RPBE on rescaled rev-vdW-DF2 geometries gives N migration toward the surface in the Al-terminated γ-TiAl(110) slab (indices of the four-atom cell, 1.5 N atoms/nm², from its most stable site 2.15 to 5 Å deep to that up to 2.15 Å deep) (remark: not checked against measurements) an overall barrier (without zero-point energy) of 2.08 eV.
HISS gives a regular Si-O bond near the interface of SiO2 on the polar faces of Al0.25Ga0.75N (1.6 Å into the amorphous SiO2 from interface 1, the metal face, (0001), of Al0.25Ga0.75N against SiO2, total charge 0, reaction: Si-O + H2O → Si-OH + H-O) (remark: one path at one site in one model; the molecule starts bonded to another atom; may include a change elsewhere in the stack; not checked against measurements) an energy of the initial state relative to the neutral site alone and H2O in the gas of -1.46 eV.